a regular Si-Si bond with added H and OH near the interface of SiO2 on Si0.75Ge0.25(001) strained to Si, 1.6 Å into the Si0.75Ge0.25 from interface 1
functional: DFT-r2SCAN
remark: one site in one model; a lower structure may be missing; its depth differs with its charge; not checked against measurements
passivation energy relative to molecular H2 and O2, EF at Si0.75Ge0.25 mid-gap, negative when exothermic: -2.81 eV
passivation reaction energy (negative if exothermic) from H2O (Fermi level at mid-gap of Si0.75Ge0.25): -0.33 eV